First-principles data

Task: estimate the hybrid DFT (HSE06) result for the (110) surface of Pt2Pd3Cu (P4/mmm) (5.8 Å film) (remark: doubtful: it includes the strain energy of another functional's geometry).
Answer: surface energy 1.65 J/m2

Task: estimate the DFT (PBEsol) result for neutral interstitial boron in Ca3Pt6B2Si (C2/m) (36-atom cell).
Answer: density of states within about 0.4 eV of the Fermi level 0.330 states/eV per atom